crystal & case & method & remark & result \\
\hline
O-covered TiN(111) (1 ML O in the sites the next N layer would occupy), 1/3 of the O carrying H & reaction pyridine → C5H4N* + H* (by C-H scission), 0.93 nm² surface unit cell & RPBE//r2SCAN+rVV10 & not checked against measurements & ΔE$_r$ for forming the adsorbed products from the non-interacting reactants 1.90 eV \\
the reaction CH3C* → CH2C* + H* on Si-terminated ZrSi2(021) (axes c < a < b) & - & RPBE//rev-vdW-DF2 & - & transition-state energy relative to the adsorbed reactant 1.03 eV \\
In-Ga-Zn oxide (amorphous, 5:1:3 metal atomic ratio) & Ga atom (bonded to 4 O; 2.73 Å from the defect) at an O vacancy holding two H (charge 0; as two H on metals; the missing O was bonded to 2 In and 1 Zn; nearest metals In at 2.1 Å, In at 2.1 Å, Zn at 2.2 Å, In at 3.2 Å and Zn at 3.2 Å) & HSE06 on r2SCAN geometries & such values missed their lab check; a learned potential made the glass & ⁷¹Ga quadrupolar coupling constant C_Q 15.6 MHz \\
dimer-reconstructed Si(100)-(2×1) surface with each dimer atom capped by one H & etch step (*Si)SiF3 → *SiF + SiF2(g) (SiF2 leaving; once the site has reacted with 2 HF), surface unit cell of 1.18 nm² & HSE06-D3(BJ)//r2SCAN+rVV10 & r2SCAN+rVV10 missed its lab check on barriers & kinetic barrier 2.24 eV; backward barrier from the adsorbed product state 0.43 eV; overall activation barrier including product desorption (maximum energy increase from any state to a subsequent one) 2.25 eV \\
InGaZnO$_4$ (amorphous) & Zn atom (bonded to 5 O at 1.99 to 2.21 Å), defect-free quenched configuration #5 & r2SCAN with semicore states & such values missed their lab check; a learned potential made the glass & ⁶⁷Zn quadrupole coupling C_Q (eQV_zz/h) 20.6 MHz \\
3C-SiC:Sb (F-43m, [Sb] = 1.5×10²¹ cm⁻³, 3.12% of Si sites) & periodic dopants in charge state q = 0, undoped lattice parameters from r2SCAN, w/o SOC & HSE06 on r2SCAN geometries & not checked against measurements & VBM shift upon doping, with host-core alignment -0.064 eV; remaining spectral weight at the top of the valence band 99 %; fraction of the valence band edge state on antimony 1.6 %; conduction-band shift ΔE$_c$ relative to the undoped crystal, aligned at the host cores -0.125 eV; conduction-band-edge spectral weight after doping 99 %; percentage contribution of antimony to the conduction band minimum (CBM) 8.1 % \\
the third intermediate in the aqueous cleavage of the Si-N bond of SiF3-NHSiH3 (a cluster model of silicon nitride) by water (helped by H2PO4⁻) & 3 further explicit waters, etchant at 1 mol/L, associative path; at this point: adduct & ωB97M-V/SMD//B3LYP-D4 & - & Si-N Wiberg bond order (bond to the leaving group) 0.44; net atomic charge of the silicon centre from intrinsic atomic orbitals 1.93 e; q$_{IAO}$(leaving N) -0.94 e \\
Si dangling bond bonded to two Si atoms and one Ge atom near the interface of a HfO$_2$/SiO$_2$ gate stack on strained Si$_{0.75}$Ge$_{0.25}$(001), Si$_{0.75}$Ge$_{0.25}$ at the in-plane lattice constant of Si & 0.4 Å into the Si0.75Ge0.25 from interface 1, the upper (001) face of Si0.75Ge0.25 against SiO2, total charge 0, reaction: Si• + H2O → Si-OH + H & RPBE & one path at one site in one model; the released atom ends up bonded, not free; an end point may not be fully relaxed; not checked against measurements & relative energy of the transition state (zero: separated neutral dangling bond and H$_2$O gas molecule) 1.12 eV \\
amorphous Si$_2$N$_2$O surface bearing 1.7 NH$_2$ groups, 3.4 OH groups and 3.4 NH groups per square nanometer & etch step (*NH)2(*O)Si(OH) + HF(g) → (*NH)2SiF(OH) + *OH (HF breaking the Si-O back bond, with a neighbouring group of the surface as the proton's relay), Si site with initial bond lengths Si-O 1.62, 1.66 Å and Si-N 1.70, 1.73 Å, breaking the 1.66 Å bond, 1.18 nm² cell & HSE06-D3(BJ)//r2SCAN+rVV10 & r2SCAN+rVV10 missed its lab check on barriers; a higher saddle may lie on the way; its edge-sharing tetrahedra may be unusually reactive; one patch of a glass that a learned potential made; one site of one small amorphous model; the saddle covers only a later part of the step; the saddle covers only part of the step; the surface is metastable, as it has a lower form & back-reaction barrier 2.37 eV \\
amorphous WO3 with 4.1 OH per nm² (a model of tungsten's native oxide) versus methylated amorphous SiO2 (a model of SiOCH), with 2.8 Si-CH3 and 1.4 OH per nm² & initial uptake of bis(ethylcyclopentadienyl)ruthenium after the inhibitor trimethoxy(propyl)silane (100 Pa; a full layer wherever it stays), p$_{precursor}$ = 10 Pa & transition-state theory on rev-vdW-DF2//r2SCAN+rVV10 (no better than guessing on published processes) & this method missed its lab check on sticking probabilities; first steps on ideal surfaces, not a film's selectivity; one patch of a glass that a learned potential made; the slab may have a lower form; this approach missed its lab check on selectivity; uptake on SiOCH may be too high; uptake on oxidised W is rough & log10(rate on oxidised W / rate on SiOCH) at 250 °C -12.6; log10(rate on oxidised W / rate on SiOCH) at 350 °C -11.3 \\
near-interfacial V_O in an amorphous HfO$_2$/SiO$_2$ bilayer, both layers amorphous & 0.8 Å into the amorphous SiO2 from interface 1, total charge 0, reaction: the O vacancy + H2 → 2 H on its cations & RPBE + transition-state theory with a kT/h prefactor & one path at one site in one model; the bonds that change differ from those named; may include a change elsewhere in the stack; not checked against measurements & common logarithm of the forward rate coefficient in s⁻¹, with zero-point correction, at 125 °C -22.3; common logarithm of the forward rate coefficient in s⁻¹, with zero-point correction, at 400 °C -7.7; log10 of the backward rate constant in s⁻¹, including ZPE correction, at 125 °C -11.1; log10 of the backward rate constant in s⁻¹, including ZPE correction, at 400 °C -1.1 \\
amorphous In-Ga-Zn oxide (In:Ga:Zn = 1:2:1) & O atom (neighbours Ga at 1.88 Å (which has 4 O), Ga at 1.94 Å (4 O), In at 2.19 Å (5 O), In at 2.43 Å (5 O); 2.96 Å from the defect) at an O vacancy holding one H (charge 0; as H on metal; the missing O was bonded to 3 In and 1 Ga; nearest metals Ga at 2.2 Å, In at 2.4 Å, In at 2.5 Å, In at 2.6 Å and Zn at 3.1 Å) & r2SCAN & a learned potential made the glass; it may ionize in a larger cell; this form is never the stable one in HSE06 & s-orbital spin population in the atom's PAW sphere 0.012 electrons; atomic p spin population (PAW sphere) 0.055 electrons \\
gas-phase reaction BHF2 → BF + HF & - & ωB97M(2)//PBE0-D3(BJ) & not checked against measurements & enthalpy change for the reaction at 298 K 358.6 kJ/mol \\
amorphous gallium zinc oxide with an atomic Ga:Zn ratio of 2:1 & O atom (neighbours Ga at 1.88 Å (which has 4 O), Ga at 1.91 Å (3 O), Ga at 1.94 Å (5 O); 2.55 Å from the defect) at an O vacancy (charge +1; the missing O was bonded to 2 Ga and 1 Zn; nearest metals Ga at 1.5 Å, Zn at 2.3 Å, Ga at 2.4 Å, Ga at 3.0 Å and Ga at 3.1 Å) & LAK on r2SCAN geometries & not checked against measurements; a learned potential made the glass; this form is never the stable one in HSE06 & ¹⁷O isotropic hyperfine coupling constant -91.0 MHz; oxygen-17 principal hyperfine parameter A of smallest magnitude -79.0 MHz; ¹⁷O hyperfine tensor eigenvalue of second-largest magnitude -79.0 MHz; largest-magnitude principal value of the ¹⁷O hyperfine tensor -116 MHz \\
cubic diamond (carbon) & substitutional F atom, charge state +1 & r2SCAN & - & smallest eigenvalue of the on-site force-constant matrix of F 9.5 eV/Å²; intermediate principal on-site spring constant k$_{mid}$ of fluorine 9.5 eV/Å²; largest eigenvalue of the on-site force-constant matrix of F 13.2 eV/Å² \\
amorphous In-Ga-Zn oxide (In:Ga:Zn = 1:3:2) & In atom (bonded to 6 O at 2.08 to 2.28 Å), defect-free, quenched sample 4 & HSE06 on r2SCAN geometries & such values missed their lab check, which had only other elements; a learned potential made the glass & ¹¹⁵In C_Q -233 MHz \\
In-Ga-Zn oxide (amorphous, 1:3:6 metal atomic ratio) & Ga atom (with a share of the trapped electrons; neighbours O at 1.84, 1.86 and 1.89 Å; nearest metal Ga at 2.74 Å; 1.43 Å from the defect) at an O vacancy (charge 0; the missing O was bonded to 2 Ga and 2 Zn; nearest metals Ga at 1.4 Å, Ga at 1.6 Å, Zn at 2.1 Å, Zn at 2.5 Å and Zn at 3.3 Å) & HSE06 on r2SCAN geometries & such values missed their lab check; a learned potential made the glass & ⁷¹Ga quadrupolar coupling constant C_Q -5.7 MHz; quadrupolar asymmetry parameter η$_Q$ 0.82 \\
CCHCH(C)O* dissociation into CCHO* and CHC* on Ir(211) & - & optB88-vdW//rev-vdW-DF2 & the same calculation in rev-vdW-DF2 missed its lab check & transition-state energy relative to the adsorbed reactant 0.64 eV \\
hydroxylated monoclinic ZrO2(-111), with 4.5 bridging OH per nm² & O atom (in C9H17N2O3Zr; bonded to 2 O) of the adsorbed product of the step O-Zr(C5H5)(NMe2)2* + O3 → O-Zr(NMe2)2(C5H5O3)* (earlier: ZrCp(NMe2)3 binds at O-H and loses NMe2 as HNMe2), coverage 0.75 per nm² & PBEsol ΔSCF on r2SCAN+rVV10 geometries & not checked against measurements; the product may have lower forms; less sure, as electrons probably drifted into a level that the hole pulls down & core-level O 1s binding-energy shift (relative to O bonded to 2 O in gaseous O3) -8.04 eV \\
the reaction 5/2 Zn(C2H5)2(g) + RuF5(g) → Ru(s) + 5/2 ZnF2(g) + 5/2 C2H4(g) + 5/2 C2H6(g) & - & RPBE//rev-vdW-DF2 & this method missed its lab check, putting depositions too far uphill & ΔE$_{el}$ for the reaction -5.06 eV; thermodynamic driving force as ΔG of reaction at 200 °C, each gas at 1 bar -7.51 eV; thermodynamic driving force as ΔG of reaction at 300 °C, each gas at 1 bar -7.99 eV; thermodynamic driving force as ΔG of reaction at 400 °C, each gas at 1 bar -8.45 eV \\
tetragonal P4mm KNbO$_3$(001) slab between two Co-terminated CoAl(001) contacts held at the same potential & 17-cation-layer film, KO termination, CsCl-structured CoAl strained to the film lattice, abrupt monodomain model & LDA on r2SCAN+rVV10 geometries & the same calculation in r2SCAN+rVV10 missed its lab check; sensitive to spin; carriers spilled into the film in r2SCAN+rVV10, so barriers and fields reflect a pinned band edge, not the interface; includes any change in the interface's bonding & switching-induced shift of the electron injection barrier (P away from minus toward the electrode) 0.64 eV \\
In-Ga-Zn oxide (amorphous, 10:1:1 metal atomic ratio) & O atom (bonded to 4 In; to 3 In without the defect; 2.41 Å from the defect) at interstitial H (charge -1; as H on metal; nearest metals In at 1.9 Å, In at 2.2 Å, In at 2.6 Å, In at 3.2 Å and In at 3.3 Å) & r2SCAN & such values missed their lab check; a learned potential made the glass; usually not the lowest form at this charge & ¹⁷O quadrupole coupling constant (C_Q) 2.29 MHz; quadrupolar asymmetry parameter η$_Q$ 0.29 \\
α-cristobalite SiO$_2$(101) with a single-silanol density of 4.9 nm⁻² & band of the Si-O stretch of OH bonded to Si (mixed with the bend of OH bonded to Si; motion of the slab's own bonds; 4 modes per cell) at the reacting site before the step O-H* + InMe3 → O-InMe2* + CH4, 1.6 nm² supercell & r2SCAN+rVV10 & not checked against measurements & per-cell infrared absorption intensity for light polarized normal to the surface 370 km/mol \\
rutile TiO2 with 3 Zr for Ti in 8 formula units & one quasi-random cell, stress-free, space group Cm, the ideal rutile cell's axes a ≤ b, single domain at 0 K and fixed strain & r2SCAN+rVV10 with PBEsol's Born charges and ε∞ & this method missed its lab check; the cell is polar, so this may be a frozen ferroelectric's response; undoped rutile TiO2 comes out much too soft & lowest eigenvalue of ε(0) 54.8; median eigenvalue of the static permittivity tensor ε$_s$ 90.6; ε$_{static}$ (largest eigenvalue) 96.7 \\